Calculated properties

Zn2SSe (P-4m2)
functional: PBE0@PBE
computed smallest valence-to-conduction band gap at the same k-point: 3.462 eV

K2BrI (P4/mmm), [100]–[001] shear strain: +4.5%
functional: HSE06@PBE
computed smallest valence-to-conduction band gap at the same k-point: 4.244 eV